Computed values

| crystal | symmetry | case | method | remark | migration barrier for interstitial H in all three directions, by HSE06 [eV] |
|---|---|---|---|---|---|
| BaInO6SrTa | R3 | ion: H, by: interstitial, directions: 3 | a search for hops corrected in HSE06 (with a learned potential, which alone relaxed some or all structures) | here with no correction for the supercell's size | 0.33 |